Calculated properties

a free-standing (111) film of 5 cation layers cut from non-polar orthorhombic (Pbcn) HfO2, indexed on a 4.9 × 5.7 × 5.2 Å cell, with 2 × (O replaced by 2 F) on each face per 48 Å² cell by r2SCAN+rVV10 (remark: not checked against measurements) -> bond length averaged over surface fluorine atoms attached to 1 cation 1.90 Å, ⟨q_Bader⟩ for surface F coordinated by 1 cation -0.68 e, mean d(M–F_2c) at the surface 2.10 Å, mean net Bader charge of surface F coordinated to 2 metal atoms -0.75 e, mean d(M–O_2c) at the surface 1.96 Å, mean net Bader charge of surface O coordinated to 2 metal atoms -1.24 e